Crystal; Space group; Case; Theory; Remark; Result
amorphous mixed oxide of indium, gallium and zinc in the atomic proportions 5:1:3; -; "In atom (neighbours O at 2.04, 2.20, 2.21, 2.35 and 2.43 Å; H at 1.89 Å; nearest metal Zn at 3.18 Å; 1.89 Å from the defect) at an O vacancy holding one H (charge +1; as H on metal; the missing O was bonded to 3 In and 1 Zn; nearest metals Zn at 1.6 Å, In at 2.1 Å, In at 2.6 Å, Zn at 3.0 Å and In at 3.0 Å)"; r2SCAN ΔSCF; "not checked against measurements; a learned potential made the glass; without the cell's charged background, about 0.2 eV higher per unit of positive charge"; EB(In 3d) − ⟨EB(In 3d, defect-free film)⟩ 0.15 eV
β-gallium(III) oxide; -; nitrogen-for-oxygen substitution, charge +2, spin 1/2, on the O site with 3 Ga at a mean 1.91 Å, about C1 symmetry, nucleus: Ga with 5 O at 1.90 to 2.00 Å, 2.98 Å from the atom with the most spin; r2SCAN on HSE06 geometries; -; "e²qQ/h for ⁶⁹Ga 28.0 MHz; net spin within the atom's Voronoi cell 0.006 electrons"
acid–base equilibrium [Ru(C2H3N3)(H2O)5]²⁺ ⇌ H⁺ + [Ru(C2H2N3)(H2O)5]⁺ in aqueous medium; -; ligand, in any protonation state: 1,2,4-triazole; ωB97M-V/SMD//B3LYP-D4 with 12 explicit outer waters; "this method missed its lab check; the method's mean absolute error on like measurements is 1.6 log units"; "pK_a at 25 °C 5.2; ΔG° of reaction at 25 °C 29.9 kJ/mol"
O on As's site with added H near the interface of Al2O3 on As-terminated In0.5Ga0.5As(001); -; 4.4 Å deep in In0.5Ga0.5As, interface 1, top As-terminated In0.5Ga0.5As(001)/Al2O3 interface; HSE; "one site in one model; includes a wider rearrangement of the stack; not checked against measurements"; H binding energy Eb (free-atom reference, positive if bound, EF at the In0.5Ga0.5As CBM) 2.59 eV
the gas-phase dissociative ionization e⁻ + B2(OH)4 → HOB(OH)B(O)OH⁺ (rearranged) + H + 2 e⁻; -; parent molecule: tetrahydroxydiboron; B2GP-PLYP-D3(BJ)//ωB97X-D3(BJ); not checked against measurements; 0 K thermochemical threshold energy 9.34 eV
amorphous mixed oxide of indium, gallium and zinc in the atomic proportions 2:3:1; -; "O atom (neighbours Ga at 1.87 Å (which has 3 O), Ga at 1.87 Å (4 O), Ga at 1.96 Å (4 O); 3.08 Å from the defect) at an O vacancy (charge +1; the missing O was bonded to 2 In and 2 Ga; nearest metals Ga at 1.8 Å, Ga at 2.1 Å, In at 2.2 Å, In at 2.5 Å and Zn at 3.3 Å)"; HSE06 on r2SCAN geometries; "a learned potential made the glass; this form is never the stable one in HSE06"; "Ns↑ − Ns↓ in the atom's PAW sphere 0.007 electrons; p-orbital spin population in the atom's PAW sphere 0.033 electrons"
silicon carbide (SiC); P63mc; single Shockley stacking fault (4,2) on (0001), 6H crystal, layers counted towards the silicon face in Zhdanov notation, mobile holes at 10×10²⁰ h⁺/cm³; r²SCAN; -; excess volume per unit fault area, ΔV/A 0.00 Å
isolated Co⁰–Br⁰ atom pair; -; lowest-lying state found, rV(r)/(Z_1Z_2) in atomic units; scalar-relativistic r2SCAN; not checked against measurements; "Coulomb screening function at an internuclear distance of 0.6 Å 0.0372; Coulomb screening function at an internuclear distance of 0.7 Å 0.0253; Coulomb screening function at an internuclear distance of 0.8 Å 0.0170"
bare RuAl(110); -; Cl atom (bonded to P, and to Ru of the surface) of intact adsorbed PCl3, coverage 1.00 per nm²; r2SCAN ΔSCF on r2SCAN+rVV10 geometries; "its lab check passed, but had no case like this; at best metastable, as a reacted form is lower"; Cl 2p3/2 XPS peak position on a Fermi-referenced binding-energy scale calibrated with one measured line 198.79 eV
Al:Hf0.5Zr0.5O2, monoclinic P21/c, with Al on 6.25% of cation sites, compensating V_O on 1.56% and uncompensated V_O on 3.12% of O sites; -; fully relaxed Hf15Zr15Al2O61 supercell, one special quasi-random structure; r2SCAN+rVV10; -; "CN_eff(O) 3.3; average bond distance of O to its bonded neighbors 2.112 Å"
silicon-I; -; complex of germanium at a substitutional site and a native silicon interstitial, charge +1, spin 1/2, about Cs symmetry, nucleus: Si with 4 Si at 2.35 to 2.37 Å, 4.48 Å from the atom with the most spin, mean of 2 alike; r2SCAN on HSE06 geometries; "this charge is never the stable one; the isotropic part lacks core polarization"; "isotropic hyperfine interaction with the ²⁹Si nucleus -62.7 MHz; ²⁹Si dipolar hyperfine coupling T (A∥ = a_iso + 2T) -2.29 MHz"
amorphous mixed oxide of indium, gallium and zinc in the atomic proportions 4:2:3; -; "O atom (bonded to 2 In and 1 Ga; 3.27 Å from the defect) at interstitial H (charge -1; as H on metal; nearest metals Ga at 1.6 Å, Zn at 2.0 Å, In at 2.7 Å, Zn at 3.0 Å and Zn at 3.3 Å)"; r²SCAN; "such values missed their lab check; a learned potential made the glass; usually not the lowest form at this charge"; "NQCC C_Q for ¹⁷O 5.31 MHz; asymmetry ηQ of the quadrupole coupling tensor 0.26"
host Al-O bond close to the interface of an amorphous Al2O3 film on amorphous InGaZnO4; -; 0.1 Å into the amorphous InGaZnO4 from interface 1, total charge 0, reaction: Al-O + H2 → Al-H + H-O; HSE; "one path at one site in one model; the bonds that change differ from those named; a doubtful saddle; no saddle lies above both ends; not checked against measurements"; relative energy of the transition state (zero: separated neutral site and H2 gas molecule) 2.19 eV
the reactant complex of the gas-phase reaction HfI4 + SiF(OH)(OSiH3)2 → Hf(OSiF(OSiH3)2)I3 + HI; -; "singlet; second reactant: a molecular model of a silanol beside a fluoride; surface modeled: silica"; PBE0-D3(BJ)//ωB97X-D3(BJ); not checked against measurements; enthalpy minus the summed enthalpies of the isolated reactants, all at 298 K -64.7 kJ/mol
reaction SiHFI(g) + e⁻ → SiHI(g) + F⁻(g); -; -; CCSD(T)//ωB97X-D3(BJ); not checked against measurements; 0 K thermochemical threshold energy 1.67 eV
wurtzite AlN alloyed with Zn and Ti at 16.7% and 16.7% of the cation sites, respectively; -; (0001) growth plane, +2% biaxial strain, disorder represented by a single quasi-random Al32Zn8Ti8N48 supercell; GGA-PBEsol; the same calculation in r2SCAN+rVV10 missed its lab check; electromechanical coupling coefficient k_t² 16.9 %